First-principles data

amorphous InGaZnO4 of low density (5.53 g/cm³), Ga atom (bonded to 4 O; 3.64 Å from the defect) at interstitial H (charge -1; as H on metal; nearest metals Zn at 1.6 Å, Zn at 1.7 Å, In at 2.3 Å, Ga at 3.3 Å and Zn at 3.5 Å); DFT (r2SCAN) (remark: such values missed their lab check; a learned potential made the glass; usually not the lowest form at this charge); quadrupole coupling C_Q of ⁷¹Ga: 14.5 MHz; field-gradient asymmetry η: 0.67